DFT results

formula, symmetry, system, functional, remark, result
gas-phase dissociative ionization e⁻ + Zr(OiPr)2 → Zr(OiPr)⁺ + OiPr + 2 e⁻, -, -, ωB97M-V//ωB97X-D3(BJ), not checked against measurements; a ground state's spin is unsure; spin-contaminated, thermodynamic energy threshold E_thr at 0 K 10.84 eV
alpha-Al2O3, R-3c, "Be on Al's site, in its lowest form at each charge", DD-r²SCAN, not checked against measurements, E(+1/0) - E_VBM 1.87 eV; pressure coefficient of the energy separation from the VBM up to the (+1/0) level -8 meV/GPa; pressure derivative of the (+1/0) level depth below the conduction-band minimum 58 meV/GPa
intermediate in the aqueous cleavage of the Si-N bond of Si(OH)3-NHSiF3 (a cluster model of silicon nitride) by water, -, "3 further explicit waters, in pure water, associative path; at this point: adduct", B3LYP-D4/C-PCM, -, r(Si–N_leaving) 1.853 Å
gaseous AsH2(OSiMe3), -, name: (trimethylsiloxy)arsine, PBE0-D3(BJ)//ωB97X-D3(BJ), not checked against measurements, vertical ionization energy 9.44 eV; IE_ad 8.65 eV; adiabatic electron affinity (AEA) 0.05 eV; anion VDE 1.94 eV
reaction AsHBr(g) + e⁻ → AsH⁺(g) + Br(g) + 2e⁻, -, -, ωB97M-V//ωB97X-D3(BJ), not checked against measurements, thermodynamic energy threshold E_thr at 0 K 11.98 eV
amorphous In-Ga-Zn-O (In:Ga:Zn = 1:1:2), -, "O atom (of a hydroxyl; neighbours In at 2.17 Å (which has 5 O), Zn at 2.26 Å (6 O), In at 2.27 Å (5 O); H at 0.971 Å; 0.97 Å from the defect) at interstitial H (charge +1; as a hydroxyl; nearest metals In at 2.5 Å, In at 2.6 Å, Zn at 2.7 Å, In at 2.8 Å and Zn at 2.8 Å), 1 eV broadening, energy scale calibrated to ZnO's measured peak", r²SCAN with half a core hole, such values missed their lab check; a learned potential made the glass, "E_onset (O K-edge, σ = 0.25 Mb) 533.34 eV; normalized first moment of the O K-edge XAS spectrum over 528–548 eV 539.71 eV; location of the 1st of 2 maxima in the O K-edge absorption cross-section 535.6 eV; O K-edge photoabsorption peak location (no. 2 of 2) 540.0 eV"
pair of neutral F and Cr atoms in vacuum, -, lowest electronic state found, scalar-relativistic r²SCAN, -, ΔE from the lowest to the next-lowest electronic configuration found at R = 1.1 Å 0.37 eV; ΔE from the lowest to the next-lowest electronic configuration found at R = 1.2 Å 0.70 eV
dissociative electron capture by gaseous TiCl(NH2)3 to form the TiCl(NH2)2⁻ anion and neutral NH2, -, -, B2GP-PLYP-D3(BJ)//ωB97X-D3(BJ), not checked against measurements; a ground state's spin is unsure, thermodynamic energy threshold E_thr at 0 K 3.18 eV